RPBE run on rhombohedral Ga5Al2PAs6 [R3m, #160] finished: theoretical lowest direct bandgap = 1.172 eV
DFT-PBE run on rhombohedral LiAsF6 (lithium hexafluoroarsenate) [R-3, #148], +3% biaxial strain in the (10-10) plane, other dimensions held (remark: doubtful) finished: direction-averaged hole mass mh (harmonic mean) = 7.569 mₑ
DFT-PBEsol run on tetragonal ordered Ba2Zr0.5Ti0.5SnO6 [I4/mmm, #139], +2% biaxial strain in the (100) plane, other dimensions held (remark: doubtful) finished: direction-averaged hole mass mh (harmonic mean) = 1.294 mₑ, strain energy = 12.13 meV per atom
LAK run on rhombohedral Ir4Cd [R-3m, #166], +1.5% biaxial strain in the (0001) plane finished: near-Fermi-level density of states (DOS, window half-width ≈ 0.2 eV) = 0.881 states/eV per atom
MACE-MPA-0 (machine-learned potential) run on TiSiC2 [P3m1], +2% biaxial strain in the (0001) plane, other dimensions held finished: strain energy = 12.26 meV per atom, mean in-plane normal stress in the tension-positive convention = 7.896 GPa
DFT-r2SCAN run on LuGa3 [Pm-3m], +4.5% uniaxial strain along [111] (remark: without LO-TO splitting) finished: top zone-centre optical mode = 188 cm⁻¹
DFT-PBE run on thortveitite-type manganese pyrophosphate, +0.5% biaxial strain in the (100) plane finished: maximum local spin moment = 4.511 Bohr magnetons
DFT-PBE run on cubic B4P3N [P-43m, #215] finished: theoretical lowest direct bandgap = 0.622 eV